Al5 Nb1 Ru6(001) surface (space group Immm, no. 71), 19.1 Å thin film by r2SCAN meta-GGA -> mean nearest-neighbour (NN) spacing 2.583 Å, slab thickness between the outermost nuclei 17.01 Å, shortest interatomic distance d_min 2.558 Å
As6 Ga1 In6 N1 (space group P1, no. 1), neutral As vacancy (V_As) (site 5 of 6), 42-atom simulation cell, with respect to the elemental phases by DFT (PBEsol) (remark: doubtful: the cells may differ in a second way, such as a distortion that only some of them made, so their differences needn't come from the stated change) -> E_form 1.33 eV
F4 Li1 V1(100) surface (space group Cmmm, no. 65), 9.6 Å thin film by PBEsol+SOC -> E_vac − E_F 6.85 eV
Ag4Cu (space group Cmcm), (100) surface, 7.9 Å film by r2SCAN meta-GGA -> mean nearest-neighbour (NN) spacing 2.704 Å, slab thickness between the outermost nuclei 6.334 Å, shortest interatomic distance d_min 2.486 Å
In2AlPAs2 (space group I-4m2), (100) surface, 6.2 Å film by HSE06 hybrid DFT -> CBM depth below vacuum 4.50 eV
Cd1 Mg1 S8 Zn6 (space group P-42m, no. 111), neutral Zn vacancy (V_Zn) (site 3 of 3), 32-atom simulation cell, with respect to the elemental phases by r2SCAN meta-GGA -> E_form 4.63 eV
Ag2 Au1 Pt1(010) surface (space group C2/m, no. 12), 5.6 Å thin film by r2SCAN meta-GGA -> surface formation energy 1.30 J m-2
Al4 Ba2 Ga3 Ge1 (space group P-4m2, no. 115) by HSE06 hybrid DFT -> near-Fermi-level density of states (DOS, window half-width ≈ 0.4 eV) 0.218 states/eV per atom
Hf1 Ni2 Si8 Ti1 (space group P1, no. 1), neutral Si vacancy (V_Si) (site 7 of 8), periodic cell with 36 atoms by r²SCAN+rVV10 -> near-Fermi-level density of states (DOS, window half-width ≈ 0.4 eV) 0.386 states/eV per atom
Cl4 O1 Ru1 Tl1 (space group C2/m, no. 12), two-dimensional (2D) nanosheet, layer number N = 1 by r2SCAN meta-GGA (remark: doubtful: it includes the strain energy of another functional's geometry) -> ΔH_f -0.89 eV atom⁻¹
Mg1 S1 Te5 Zn5 (space group Pm, no. 6) by HSE06 hybrid DFT -> crystal density 5.051 g/cc, mean nearest-neighbour (NN) spacing 2.570 Å, unit-cell edge length a 7.453 Å, unit-cell parameter b 4.290 Å, cell parameter along the c axis 10.50 Å, angle between the a and c axes of the conventional cell 90.27 deg
ordered GeS0.25Se0.75 (space group P2_1/m, no. 11) by DFT-LDA -> reciprocal of the direction-averaged inverse hole effective mass 0.487 m_0